Relaxed structures from a DFT study of these cases:
- an O vacancy with added H and Cl near the interface of Si4O5N2 on Si(001)
- an O vacancy near the interface of Si4O5N2 on Si(001)

They can include metastable forms and reference structures, such as a clean host or a free molecule. Learned potentials proposed many of the starting structures, and made any amorphous part.

A periodic cell (ClH7N22O53Si154, charge +1, net moment 1 μB), relaxed in r2SCAN:
237
Lattice="11.5491 0 0 0 11.5491 0 -0.5436 -0.5228 28.8671" pbc="T T T"
O 10.903 7.304 0.19
O 0.384 11.338 0.318
O 3.299 11.32 0.353
Si 10.287 11.42 0.494
Si 2.19 3.541 0.631
Si 9.286 3.849 0.598
O 5.146 6.012 0.607
Si 4.944 11.251 0.634
Si 4.568 7.524 0.663
Si 5.201 3.276 0.822
Si 9.453 7.442 1.018
Si 2.265 7.572 1.016
Si 1.834 11.339 1.129
Si 9.547 1.784 1.825
O 5.548 8.063 1.852
Si 5.463 5.224 2.049
Si 1.777 5.507 2.021
Si 9.53 9.576 1.966
Si 5.484 1.455 2.147
Si 1.821 1.823 2.236
Si 9.352 5.518 2.257
Si 5.523 9.651 2.304
Si 1.803 9.4 2.386
Si 7.577 1.708 3.276
Si 11.341 1.848 3.416
Si 11.39 5.541 3.429
Si 7.37 5.595 3.44
Si 7.604 9.643 3.403
Si 3.63 5.537 3.505
Si 11.32 9.446 3.512
Si 3.685 1.711 3.626
Si 3.668 9.547 3.745
Si 7.486 3.636 4.747
Si 7.484 7.601 4.72
Si 7.573 -0.079 4.831
Si 11.346 7.484 4.814
Si 11.354 11.432 4.788
Si 3.685 3.669 4.923
Si 11.367 3.691 4.868
Si 3.686 7.49 4.879
Si 3.629 11.429 5.052
Si 9.397 7.515 6.139
Si 1.735 3.663 6.241
Si 5.631 3.651 6.22
Si 9.405 3.682 6.169
Si 1.723 7.517 6.188
Si 5.626 7.538 6.19
Si 5.644 11.406 6.221
Si 9.469 11.425 6.197
Si 1.656 11.417 6.255
Si 9.411 5.611 7.543
Si 1.704 9.456 7.538
Si 9.439 9.46 7.512
Si 5.61 1.743 7.592
Si 1.716 1.761 7.615
Si 9.449 1.773 7.571
Si 1.735 5.609 7.58
Si 5.635 5.606 7.554
Si 5.604 9.464 7.555
Si 3.67 1.728 8.921
Si 7.526 1.726 8.929
Si 3.689 5.613 8.916
Si 7.523 5.607 8.947
Si 11.346 5.612 8.927
Si 3.641 9.476 8.875
Si 7.529 9.467 8.906
Si 11.35 9.465 8.904
Si 11.357 1.755 8.957
Si -0.176 -0.182 10.311
Si 7.519 -0.183 10.315
Si 7.508 3.644 10.254
Si -0.179 3.672 10.288
Si 3.676 3.653 10.254
Si -0.177 7.565 10.271
Si 3.655 7.575 10.254
Si 7.523 7.561 10.274
Si 3.655 11.361 10.288
Si 1.767 3.629 11.63
Si 5.594 3.647 11.616
Si 9.421 3.598 11.591
Si 5.578 7.641 11.609
Si 9.455 7.585 11.621
Si 1.759 -0.193 11.689
Si 5.565 -0.182 11.663
Si 9.451 -0.181 11.675
Si 1.744 7.538 11.655
Si 9.451 5.569 12.795
Si 5.54 5.659 12.819
Si 1.751 5.558 12.948
Si 5.559 1.733 13.024
Si 1.747 1.731 13.061
Si 9.444 1.73 13.052
Si 1.802 9.44 13.079
Si 5.615 9.507 13.113
Si 9.446 9.473 13.07
Si 7.509 5.752 14.03
Si -0.25 5.365 14.188
Si 3.708 5.627 14.28
Si -0.181 1.664 14.445
Si 7.483 1.709 14.384
Si -0.156 9.391 14.397
Si 3.668 1.773 14.455
Si 3.711 9.453 14.529
Si 7.558 9.613 14.519
Si 7.334 3.845 15.285
Si -0.16 7.286 15.435
Si 7.541 7.527 15.577
Si 3.629 3.779 15.746
Si -0.162 -0.272 15.828
Si -0.269 3.58 15.819
Si 3.781 7.44 15.816
Si 3.716 -0.127 15.862
Si 7.629 -0.022 16.062
Si 1.712 6.784 16.726
Si 9.076 3.85 16.754
Si 5.637 4.435 16.809
Si 9.492 7.061 16.783
Si 5.802 6.787 16.956
Si 1.736 0.132 17.111
H 1.718 1.634 17.084
Si 1.706 4.316 17.056
Si 5.591 -0.04 17.328
N 9.3 5.41 17.429
Si 9.701 -0.029 17.484
O 8.315 2.744 17.769
Cl 1.158 8.331 18.036
O 5.39 10.111 18.229
N 5.671 1.351 18.435
O 6.066 3.955 18.353
N 9.725 7.633 18.416
O 10.272 1.145 18.516
O 6.306 6.984 18.507
O 9.486 10.248 18.465
Si 6.923 2.596 18.615
O 1.984 3.724 18.56
Si 9.697 6.008 18.969
Si 9.393 8.953 19.433
Si 1.859 -0.041 19.479
O 11.14 5.474 19.477
N 3.592 -0.074 19.622
Si 4.47 9.972 19.584
O 3.452 8.708 19.661
Si 4.562 1.349 19.805
Si 7.145 7.078 19.901
Si 10.872 1.377 20.032
N 1.052 1.523 19.986
N 7.809 8.679 20.037
O 7.438 2.324 20.113
Si 1.935 3.059 20.052
N 8.483 5.926 20.147
N 1.265 10.104 20.35
N 3.501 2.547 20.584
O 1.386 7.074 20.71
Si 2.147 8.573 20.669
O 7.6 -0.284 20.835
Si 0.453 5.715 20.842
O 10.375 9.087 20.769
O 10.551 0.062 20.903
O 10.154 2.565 20.882
H 6.137 6.857 20.938
O 5.45 9.768 20.854
O 1.329 4.305 20.989
Si 7.051 9.766 21.104
Si 7.079 1.201 21.252
Si -0.167 10.287 21.275
N 5.397 1.194 21.355
Si 9.017 5.656 21.756
H 2.627 8.684 22.048
H 2.935 0.529 22.095
Si 3.905 1.629 22.087
N 10.751 5.883 22.05
Si 9.282 2.691 22.273
O 8.639 4.17 22.267
O 8.025 1.673 22.471
O 8.095 6.702 22.58
O 7.347 9.285 22.636
O 0.317 10.47 22.821
Si 7.235 7.829 23.343
O 5.641 7.456 23.387
O 10.227 2.423 23.551
O 3.962 2.053 23.663
Si 10.966 6.174 23.739
H 1.276 4.752 23.762
O 10.811 7.76 24.093
H 7.084 4.383 24.348
N 0.865 5.475 24.338
Si 0.96 10.94 24.258
O 2.491 -0.047 24.371
O 3.224 8.099 24.381
O 9.656 5.548 24.485
Si 4.707 7.521 24.708
O 0.083 0.62 24.828
Si 3.571 1.045 24.922
N 7.837 7.751 24.948
Si 10.456 1.706 24.98
N 7.116 4.952 25.183
N 0.874 9.505 25.18
Si 8.388 6.088 25.337
O 4.892 0.262 25.442
O 4.604 6.029 25.379
Si 10.899 8.771 25.364
O 9.783 9.935 25.437
O 9.157 0.941 25.58
Si 2.193 8.521 25.581
N 5.378 8.618 25.85
O 10.863 2.865 26.016
Si 1.35 5.569 25.992
N 7.262 10.553 26.04
O 3.023 1.965 26.137
Si 7.059 8.832 26.059
Si 5.735 5.148 26.171
Si 8.885 11.035 26.235
O 1.804 7.097 26.255
O 2.482 4.491 26.423
Si 5.922 -0.082 26.663
O 10.858 7.937 26.747
O 2.961 9.398 26.691
N 5.099 3.675 26.801
Si 3.404 3.294 27.014
N 0.011 5.284 27.045
N 8.867 6.152 26.968
Si 4.454 9.102 27.195
O 6.483 1.296 27.308
Si -0.414 3.654 27.383
O 6.285 6.033 27.432
Si 10.452 6.53 27.449
O 7.453 8.383 27.58
O 9.225 -0.505 27.832
Si 6.088 2.755 27.923
N 5.102 10.539 27.906
Si 7.618 6.793 27.962
O 0.732 2.827 28.166
O 4.37 7.889 28.243
O 9.94 3.658 28.445
O 7.458 3.434 28.457
H 1.2 7.309 28.533
N 3.194 2.976 28.735

A periodic cell (ClH7N22O53Si154, charge +1, net moment 1 μB), relaxed in HSE06:
237
Lattice="11.5491 0 0 0 11.5491 0 -0.5436 -0.5228 28.8671" pbc="T T T"
O 10.927 7.286 0.166
O 0.4 11.343 0.338
O 3.312 11.327 0.374
Si 10.309 11.411 0.524
Si 9.304 3.821 0.604
O 5.149 6.018 0.634
Si 2.194 3.551 0.66
Si 4.574 7.525 0.713
Si 4.949 11.244 0.667
Si 5.18 3.274 0.85
Si 9.491 7.436 1.014
Si 2.273 7.582 1.062
Si 1.85 11.347 1.153
Si 9.568 1.775 1.843
O 5.538 8.056 1.912
Si 1.795 5.512 2.042
Si 9.56 9.57 1.976
Si 5.467 5.222 2.067
Si 5.482 1.453 2.166
Si 9.383 5.508 2.246
Si 1.84 1.827 2.252
Si 5.531 9.654 2.326
Si 1.82 9.422 2.414
Si 7.585 1.716 3.281
Si 11.357 1.855 3.433
Si 7.392 5.598 3.431
Si 11.406 5.55 3.441
Si 7.623 9.646 3.404
Si 3.642 5.553 3.526
Si 11.336 9.453 3.536
Si 3.694 1.721 3.654
Si 3.687 9.57 3.774
Si 7.497 3.645 4.745
Si 7.497 7.605 4.711
Si 7.582 -0.07 4.832
Si 11.354 7.49 4.819
Si 11.36 11.446 4.801
Si 3.695 3.684 4.931
Si 11.377 3.701 4.872
Si 3.693 7.507 4.886
Si 3.638 11.452 5.082
Si 9.405 7.525 6.136
Si 9.473 -0.106 6.206
Si 1.742 3.683 6.247
Si 5.642 3.674 6.22
Si 9.413 3.702 6.167
Si 1.731 7.53 6.192
Si 5.638 7.551 6.186
Si 5.661 11.428 6.238
Si 1.66 -0.113 6.272
Si 9.414 5.629 7.541
Si 1.703 9.468 7.537
Si 9.441 9.468 7.505
Si 1.716 1.787 7.622
Si 5.625 1.778 7.6
Si 9.45 1.801 7.572
Si 1.739 5.629 7.582
Si 5.644 5.626 7.553
Si 5.614 9.473 7.552
Si 3.675 1.764 8.92
Si 7.537 1.786 8.944
Si 3.693 5.637 8.913
Si 7.529 5.632 8.945
Si 11.347 5.638 8.921
Si 3.644 9.491 8.864
Si 7.537 9.47 8.902
Si 11.349 9.48 8.898
Si 11.355 1.789 8.96
Si -0.186 -0.161 10.293
Si 3.653 -0.166 10.262
Si 7.523 -0.158 10.267
Si -0.186 3.71 10.289
Si 3.682 3.688 10.261
Si 7.523 3.706 10.293
Si -0.185 7.588 10.271
Si 3.653 7.596 10.25
Si 7.525 7.568 10.288
Si 5.58 -0.16 11.602
Si 9.432 -0.152 11.637
Si 1.758 3.676 11.622
Si 5.59 3.704 11.635
Si 9.445 3.682 11.634
Si 1.738 7.567 11.646
Si 5.569 7.648 11.61
Si 9.459 7.599 11.634
Si 1.754 -0.172 11.657
Si 9.508 5.636 12.904
Si 5.514 5.701 12.885
Si 5.584 1.739 12.962
Si 1.73 1.761 13.015
Si 9.412 1.757 13.002
Si 1.746 5.598 12.96
Si 9.407 9.512 13.034
Si 1.791 9.473 13.06
Si 5.637 9.546 13.055
Si 7.51 5.8 14.052
Si 3.684 1.793 14.341
Si -0.159 5.478 14.328
Si 3.639 5.68 14.346
Si -0.197 9.449 14.336
Si -0.221 1.697 14.366
Si 7.476 1.732 14.355
Si 3.741 9.491 14.45
Si 7.539 9.636 14.502
Si 7.303 3.866 15.259
Si -0.161 7.453 15.563
Si 7.513 7.568 15.601
Si 3.666 3.735 15.697
Si -0.246 -0.222 15.765
Si 3.727 -0.08 15.76
Si 11.196 3.56 15.788
Si 3.785 7.542 15.824
Si 7.608 0.004 16.028
Si 9.008 3.866 16.745
Si 5.622 4.444 16.805
Si 9.456 7.105 16.804
Si 1.713 3.299 16.945
Si 1.723 7.833 16.87
Si 1.717 -0.074 16.99
H 1.725 1.679 16.954
Si 5.774 6.803 16.962
H 1.64 9.347 17.178
Si 5.562 0.008 17.255
N 9.234 5.438 17.392
Si 9.648 -0.055 17.473
O 8.273 2.757 17.768
O 5.34 10.128 18.085
O 6.027 3.949 18.345
N 5.62 1.352 18.413
N 9.786 7.606 18.45
O 9.472 10.201 18.437
O 10.218 1.107 18.515
O 1.977 3.607 18.517
O 6.25 6.962 18.522
Si 6.878 2.59 18.605
Si 9.641 5.968 18.948
O 3.293 8.731 19.256
Si 1.814 -0.057 19.386
O 11.018 5.288 19.44
Si 9.378 8.925 19.439
Si 4.398 9.941 19.404
N 3.538 -0.1 19.543
Si 4.525 1.308 19.789
N 1.015 1.471 19.92
Si 7.11 7.05 19.903
Si 10.829 1.33 20.021
Si 1.914 3.005 20.041
N 7.785 8.646 20.002
O 7.39 2.282 20.094
N 8.44 5.903 20.134
N 1.15 10.038 20.128
O 1.232 7.056 20.282
Si 2.021 8.513 20.289
N 3.462 2.49 20.587
Si 0.391 5.67 20.716
O 5.37 9.658 20.659
O 7.516 -0.338 20.817
O 10.336 9.062 20.788
O 10.541 0.021 20.902
O 10.139 2.511 20.886
O 1.324 4.302 20.905
H 6.106 6.847 20.95
Si 6.955 9.709 21.038
Si 7.036 1.159 21.232
Si -0.171 10.243 21.238
N 5.354 1.132 21.326
Si 9.009 5.651 21.743
N 10.765 5.904 21.997
H 2.902 0.469 22.08
Si 3.875 1.566 22.085
Cl 2.851 8.514 22.102
O 8.657 4.154 22.239
Si 9.257 2.66 22.271
O 7.989 1.649 22.436
O 8.071 6.694 22.553
O 7.192 9.227 22.573
O 0.422 10.436 22.736
Si 7.184 7.793 23.337
O 5.61 7.377 23.448
O 3.965 1.998 23.648
O 10.179 2.388 23.556
H 1.373 4.882 23.719
Si 10.977 6.195 23.705
O 10.799 7.779 24.05
Si 0.998 10.891 24.221
N 0.865 5.502 24.333
O 2.512 -0.073 24.38
H 7.078 4.374 24.36
O 9.654 5.568 24.427
O 3.249 8.019 24.549
O 0.074 0.559 24.725
Si 4.734 7.461 24.81
Si 3.59 1.018 24.938
N 7.828 7.748 24.926
Si 10.476 1.658 24.969
N 7.137 4.936 25.195
N 0.895 9.468 25.166
Si 8.398 6.088 25.32
Si 10.907 8.752 25.35
O 4.909 0.239 25.459
O 4.633 5.975 25.459
O 9.794 9.912 25.457
O 9.193 0.908 25.607
Si 2.186 8.486 25.68
N 5.396 8.599 25.902
O 10.951 2.794 25.996
Si 1.345 5.542 26
O 3.048 1.954 26.135
Si 7.076 8.821 26.072
N 7.276 10.54 26.06
Si 5.779 5.103 26.224
O 1.78 7.061 26.335
Si 8.903 11.01 26.27
O 2.48 4.458 26.399
Si 5.932 -0.102 26.691
O 10.877 7.893 26.709
N 5.117 3.643 26.831
O 2.955 9.373 26.772
N 8.886 6.143 26.941
Si 3.413 3.283 27.026
N -0.002 5.233 27.022
Si 4.466 9.09 27.246
O 6.487 1.275 27.334
Si -0.41 3.602 27.372
Si 10.468 6.498 27.432
O 6.331 5.995 27.471
O 7.497 8.36 27.574
N 5.113 10.531 27.934
O 9.241 11.016 27.859
Si 6.08 2.72 27.97
Si 7.66 6.776 27.964
O 0.717 2.821 28.212
O 4.405 7.882 28.294
O 9.891 3.588 28.362
O 7.432 3.402 28.527
H 1.209 7.305 28.578
N 3.188 2.983 28.74

A periodic cell (ClH7N22O53Si154), relaxed in HSE06:
237
Lattice="11.5491 0 0 0 11.5491 0 -0.5436 -0.5228 28.8671" pbc="T T T"
O 10.919 7.296 0.164
O 0.392 11.349 0.328
O 3.304 11.331 0.366
Si 10.3 11.42 0.517
Si 9.297 3.829 0.601
O 5.14 6.023 0.627
Si 2.187 3.557 0.65
Si 4.567 7.531 0.701
Si 4.943 11.252 0.657
Si 5.172 3.279 0.842
Si 9.482 7.446 1.011
Si 2.268 7.582 1.06
Si 1.842 11.352 1.146
Si 9.564 1.782 1.839
O 5.542 8.064 1.891
Si 1.791 5.513 2.042
Si 9.554 9.578 1.972
Si 5.46 5.227 2.061
Si 5.478 1.458 2.158
Si 1.834 1.833 2.242
Si 9.377 5.516 2.242
Si 5.529 9.66 2.315
Si 1.814 9.425 2.405
Si 7.581 1.719 3.276
Si 11.354 1.859 3.428
Si 7.386 5.6 3.429
Si 11.401 5.552 3.441
Si 7.618 9.65 3.4
Si 3.64 5.554 3.526
Si 11.333 9.455 3.529
Si 3.689 1.725 3.646
Si 3.683 9.569 3.762
Si 7.496 3.646 4.744
Si 7.495 7.608 4.709
Si 7.58 -0.068 4.826
Si 11.352 7.494 4.818
Si 11.362 11.448 4.792
Si 3.696 3.682 4.931
Si 11.375 3.701 4.873
Si 3.693 7.511 4.883
Si 3.635 11.451 5.067
Si 9.403 7.528 6.136
Si 9.476 -0.107 6.196
Si 1.742 3.681 6.246
Si 5.644 3.669 6.224
Si 9.41 3.698 6.17
Si 1.731 7.532 6.19
Si 5.637 7.555 6.186
Si 5.656 11.426 6.226
Si 1.661 -0.114 6.263
Si 9.415 5.63 7.539
Si 1.706 9.472 7.535
Si 5.614 9.48 7.55
Si 9.444 9.475 7.504
Si 1.72 1.78 7.619
Si 5.626 1.764 7.599
Si 9.454 1.79 7.572
Si 1.742 5.629 7.579
Si 5.647 5.627 7.551
Si 3.678 1.754 8.921
Si 7.539 1.753 8.943
Si 3.696 5.636 8.911
Si 7.532 5.632 8.945
Si 11.35 5.636 8.919
Si 3.646 9.496 8.865
Si 7.539 9.486 8.899
Si 11.354 9.484 8.897
Si 11.361 1.78 8.959
Si 3.659 7.599 10.247
Si -0.177 -0.165 10.303
Si 3.657 -0.17 10.277
Si 7.527 -0.17 10.311
Si -0.177 3.704 10.282
Si 3.684 3.682 10.253
Si 7.526 3.681 10.262
Si -0.175 7.589 10.265
Si 7.532 7.585 10.271
Si 5.568 -0.17 11.646
Si 1.765 3.67 11.62
Si 5.605 3.683 11.608
Si 9.438 3.653 11.602
Si 1.746 7.562 11.645
Si 9.462 7.611 11.618
Si 5.583 7.664 11.595
Si 1.759 -0.172 11.675
Si 9.457 -0.164 11.673
Si 9.486 5.621 12.828
Si 5.553 5.693 12.818
Si 1.734 1.765 13.029
Si 5.57 1.753 12.985
Si 9.443 1.764 13.023
Si 1.759 5.593 12.954
Si 1.799 9.462 13.069
Si 5.612 9.521 13.103
Si 9.45 9.489 13.073
Si 7.522 5.796 14.025
Si -0.214 5.457 14.24
Si 7.487 1.74 14.346
Si 3.719 5.665 14.273
Si -0.195 1.71 14.411
Si 3.671 1.806 14.38
Si -0.149 9.412 14.399
Si 3.704 9.456 14.515
Si 7.551 9.635 14.504
Si 7.335 3.873 15.253
Si -0.106 7.363 15.553
Si 7.537 7.561 15.585
Si 3.642 3.782 15.69
Si -0.198 -0.23 15.786
Si 3.703 -0.083 15.776
Si -0.277 3.613 15.796
Si 3.746 7.453 15.839
Si 7.622 0.015 16.02
Si 9.06 3.879 16.726
Si 5.63 4.447 16.767
Si 1.739 6.721 16.85
Si 9.494 7.097 16.778
Si 5.782 6.796 16.931
Si 1.723 0.192 17.007
H 1.701 1.692 16.992
Si 1.724 4.292 16.979
Si 5.564 0.024 17.232
N 9.259 5.446 17.402
Si 9.67 -0.028 17.457
O 8.295 2.771 17.743
O 5.344 10.15 18.075
H 1.536 7.298 18.188
O 6.042 3.962 18.316
N 5.636 1.37 18.389
N 9.786 7.638 18.425
O 9.461 10.238 18.43
O 10.229 1.134 18.506
O 1.995 3.712 18.499
O 6.264 6.969 18.495
Si 6.897 2.606 18.573
Si 9.664 6.006 18.943
O 3.278 8.78 19.252
Si 1.813 -0.003 19.351
O 11.065 5.383 19.45
Si 9.378 8.955 19.415
Si 4.393 9.981 19.389
N 3.543 -0.06 19.54
Si 4.528 1.348 19.756
N 1.022 1.539 19.923
Si 7.118 7.068 19.873
Si 10.845 1.382 20.006
Si 1.922 3.075 19.992
N 7.788 8.665 19.987
O 7.403 2.298 20.068
N 8.458 5.933 20.128
N 1.144 10.094 20.125
Si 2.039 8.596 20.325
O 1.26 7.133 20.45
N 3.472 2.542 20.549
O 5.375 9.684 20.636
O 7.516 -0.318 20.817
Si 0.412 5.723 20.756
O 10.325 9.107 20.771
O 10.543 0.079 20.9
O 10.135 2.559 20.871
O 1.339 4.352 20.918
H 6.119 6.861 20.926
Si 6.954 9.728 21.018
Si 7.034 1.185 21.207
Si -0.182 10.291 21.217
N 5.353 1.173 21.303
Si 9.007 5.669 21.735
Si 3.868 1.613 22.046
N 10.755 5.918 22.014
H 2.884 0.527 22.053
Cl 2.932 8.726 22.111
O 8.647 4.176 22.241
Si 9.251 2.683 22.252
O 7.983 1.674 22.418
O 8.067 6.7 22.561
O 7.181 9.236 22.558
O 0.388 10.456 22.735
Si 7.174 7.806 23.322
O 5.602 7.382 23.441
O 10.168 2.402 23.546
O 3.963 2.022 23.623
H 1.371 4.904 23.714
Si 10.965 6.204 23.712
O 10.787 7.787 24.062
Si 0.983 10.909 24.204
N 0.857 5.512 24.336
O 2.498 -0.05 24.361
H 7.073 4.392 24.355
O 9.65 5.575 24.445
O 3.231 8.007 24.542
O 0.064 0.575 24.731
Si 4.723 7.466 24.798
Si 3.581 1.041 24.906
N 7.815 7.763 24.918
Si 10.463 1.674 24.956
N 7.131 4.948 25.196
N 0.887 9.486 25.157
Si 8.388 6.106 25.316
O 4.895 0.258 25.444
Si 10.9 8.77 25.35
O 4.627 5.983 25.456
O 9.783 9.927 25.456
O 9.18 0.924 25.601
Si 2.174 8.496 25.667
N 5.383 8.61 25.889
O 10.934 2.81 25.988
Si 1.336 5.557 25.999
O 3.042 1.976 26.111
Si 7.062 8.834 26.061
N 7.264 10.553 26.05
Si 5.773 5.114 26.221
O 1.763 7.079 26.336
Si 8.89 11.026 26.263
O 2.473 4.478 26.405
Si 5.915 -0.089 26.675
O 10.868 7.917 26.716
N 5.11 3.654 26.827
O 2.945 9.387 26.756
N 8.875 6.166 26.94
Si 3.405 3.294 27.016
N -0.014 5.249 27.019
Si 4.454 9.1 27.233
O 6.474 1.284 27.324
Si -0.422 3.617 27.363
Si 10.458 6.517 27.429
O 6.322 6.005 27.471
O 7.476 8.376 27.568
N 5.101 10.54 27.92
O 9.227 11.03 27.853
Si 6.071 2.729 27.964
Si 7.648 6.794 27.962
O 0.707 2.835 28.202
O 4.387 7.889 28.28
O 9.881 3.6 28.357
O 7.425 3.406 28.522
H 1.204 7.297 28.574
N 3.18 2.984 28.729

A periodic cell (ClH7N22O53Si154, charge +2), relaxed in HSE06:
237
Lattice="11.5491 0 0 0 11.5491 0 -0.5436 -0.5228 28.8671" pbc="T T T"
O 10.93 7.286 0.168
O 0.402 11.342 0.338
O 3.314 11.326 0.374
Si 10.311 11.411 0.521
Si 9.305 3.822 0.603
O 5.153 6.017 0.634
Si 2.196 3.549 0.659
Si 4.575 7.523 0.711
Si 4.951 11.245 0.665
Si 5.183 3.272 0.848
Si 9.492 7.434 1.013
Si 2.274 7.578 1.059
Si 1.851 11.346 1.151
Si 9.568 1.774 1.84
O 5.535 8.053 1.916
Si 1.795 5.509 2.041
Si 9.559 9.568 1.971
Si 5.468 5.22 2.066
Si 5.483 1.451 2.166
Si 9.383 5.507 2.246
Si 1.84 1.825 2.25
Si 5.531 9.653 2.324
Si 1.82 9.418 2.409
Si 7.586 1.714 3.277
Si 11.356 1.852 3.429
Si 11.406 5.547 3.44
Si 7.392 5.597 3.43
Si 7.624 9.644 3.398
Si 3.642 5.55 3.523
Si 11.336 9.45 3.53
Si 3.694 1.719 3.652
Si 3.685 9.567 3.77
Si 7.496 3.642 4.74
Si 7.496 7.604 4.706
Si 7.581 -0.073 4.825
Si 11.353 7.488 4.814
Si 11.359 11.443 4.794
Si 3.694 3.68 4.93
Si 11.375 3.696 4.872
Si 3.692 7.505 4.881
Si 3.636 11.448 5.077
Si 9.403 7.522 6.13
Si 9.471 -0.112 6.198
Si 1.74 3.679 6.243
Si 5.643 3.669 6.217
Si 9.408 3.696 6.165
Si 1.729 7.527 6.186
Si 5.637 7.549 6.18
Si 5.66 11.422 6.23
Si 1.657 11.431 6.265
Si 5.644 5.624 7.547
Si 9.411 5.627 7.534
Si 1.7 9.465 7.53
Si 5.613 9.47 7.546
Si 9.438 9.464 7.498
Si 1.714 1.78 7.616
Si 5.624 1.769 7.594
Si 9.445 1.791 7.567
Si 1.737 5.626 7.575
Si 3.674 1.758 8.91
Si 7.532 1.767 8.943
Si 3.692 5.632 8.903
Si 7.526 5.628 8.94
Si 11.344 5.634 8.913
Si 3.641 9.489 8.856
Si 7.535 9.465 8.897
Si 11.347 9.479 8.89
Si 11.35 1.784 8.951
Si 3.682 3.682 10.248
Si 3.651 7.593 10.239
Si -0.191 -0.165 10.284
Si 3.651 -0.17 10.255
Si 7.519 -0.177 10.28
Si -0.19 3.705 10.277
Si 7.52 3.695 10.276
Si -0.19 7.586 10.26
Si 7.524 7.567 10.284
Si 1.749 -0.161 11.644
Si 5.563 -0.17 11.613
Si 9.438 -0.159 11.645
Si 1.757 3.668 11.604
Si 5.592 3.689 11.618
Si 9.438 3.667 11.616
Si 1.734 7.561 11.631
Si 5.563 7.642 11.603
Si 9.459 7.593 11.63
Si 1.741 5.591 12.937
Si 9.493 5.62 12.88
Si 5.523 5.687 12.86
Si 5.585 1.739 12.961
Si 1.725 1.765 13.011
Si 9.407 1.756 13.001
Si 1.778 9.475 13.032
Si 9.397 9.497 13.044
Si 5.628 9.526 13.067
Si 7.507 5.79 14.045
Si 3.681 1.794 14.332
Si -0.171 5.435 14.289
Si 3.646 5.651 14.306
Si -0.18 9.474 14.342
Si -0.226 1.696 14.361
Si 7.473 1.727 14.357
Si 3.694 9.517 14.459
Si 7.531 9.648 14.514
Si 7.303 3.862 15.259
Si -0.215 7.405 15.512
Si 7.523 7.57 15.584
Si 3.669 3.736 15.691
Si -0.241 -0.204 15.784
Si 3.719 -0.054 15.777
Si 11.18 3.555 15.79
Si 3.864 7.492 15.79
Si 7.609 0.012 16.04
Si 1.755 7.935 16.536
Si 8.999 3.87 16.756
Si 5.622 4.428 16.807
Si 9.433 7.108 16.831
Si 1.706 3.363 16.944
Si 1.714 0.058 17.006
H 1.707 1.715 16.951
Si 5.833 6.779 16.982
Si 5.563 0.012 17.265
H 1.605 9.217 17.303
N 9.228 5.445 17.4
Si 9.646 -0.048 17.488
O 8.269 2.762 17.776
O 5.329 10.125 18.075
O 6.02 3.946 18.346
N 5.621 1.352 18.418
O 9.47 10.203 18.44
O 10.223 1.115 18.519
O 1.981 3.618 18.516
O 6.276 6.955 18.533
N 9.79 7.612 18.457
Si 6.876 2.589 18.618
Si 9.646 5.969 18.962
O 3.273 8.738 19.236
Si 1.816 -0.037 19.405
O 11.031 5.294 19.431
Si 4.39 9.941 19.4
N 3.539 -0.096 19.544
Si 9.379 8.933 19.454
Si 4.526 1.31 19.801
N 1.015 1.49 19.931
Si 7.123 7.05 19.932
Si 10.828 1.344 20.033
Si 1.92 3.019 20.05
N 7.787 8.65 20.012
O 7.386 2.288 20.104
N 8.449 5.903 20.145
N 1.15 10.054 20.128
O 1.227 7.074 20.234
Si 2.02 8.529 20.296
N 3.467 2.498 20.587
O 5.365 9.65 20.647
Si 0.396 5.686 20.714
O 7.507 -0.334 20.814
O 10.343 9.07 20.792
O 10.539 0.03 20.904
O 10.133 2.525 20.889
O 1.337 4.323 20.9
H 6.099 6.844 20.957
Si 6.948 9.714 21.044
Si 7.035 1.162 21.244
Si -0.17 10.256 21.248
N 5.352 1.133 21.334
Si 9.017 5.658 21.76
N 10.775 5.916 21.994
H 2.895 0.484 22.079
Si 3.875 1.575 22.096
Cl 2.849 8.499 22.1
O 8.658 4.161 22.247
Si 9.257 2.667 22.282
O 7.991 1.652 22.442
O 8.072 6.715 22.54
O 7.183 9.237 22.577
O 0.431 10.447 22.738
Si 7.183 7.801 23.344
O 5.612 7.38 23.447
O 10.187 2.392 23.558
O 3.969 2.005 23.654
H 1.333 4.825 23.74
Si 10.987 6.202 23.71
O 10.814 7.783 24.054
Si 1.003 10.899 24.23
N 0.871 5.501 24.332
O 2.519 -0.069 24.377
H 7.079 4.375 24.359
O 9.65 5.578 24.408
O 3.254 8.028 24.544
O 0.081 0.569 24.729
Si 4.737 7.462 24.812
Si 3.594 1.02 24.945
N 7.833 7.752 24.926
Si 10.479 1.663 24.975
N 7.138 4.941 25.192
N 0.901 9.476 25.169
Si 8.401 6.09 25.319
Si 10.913 8.759 25.356
O 4.914 0.242 25.46
O 4.634 5.976 25.458
O 9.799 9.917 25.454
O 9.195 0.912 25.605
Si 2.192 8.491 25.68
N 5.401 8.599 25.904
O 10.95 2.803 25.997
Si 1.35 5.544 26.002
O 3.049 1.954 26.139
Si 7.08 8.823 26.075
N 7.28 10.541 26.059
Si 5.781 5.104 26.223
O 1.782 7.065 26.327
Si 8.906 11.013 26.269
O 2.484 4.459 26.399
Si 5.937 -0.1 26.693
O 10.881 7.899 26.713
N 5.12 3.643 26.83
O 2.96 9.375 26.773
N 8.893 6.144 26.938
Si 3.416 3.285 27.029
N 0.004 5.237 27.026
Si 4.471 9.091 27.248
O 6.493 1.276 27.335
Si -0.407 3.608 27.375
Si 10.473 6.502 27.435
O 6.334 5.996 27.469
O 7.503 8.36 27.575
N 5.117 10.532 27.935
O 9.244 11.02 27.857
Si 6.084 2.722 27.968
Si 7.664 6.775 27.962
O 0.719 2.82 28.211
O 4.41 7.883 28.297
O 9.895 3.595 28.367
O 7.435 3.405 28.526
H 1.21 7.3 28.575
N 3.19 2.983 28.742
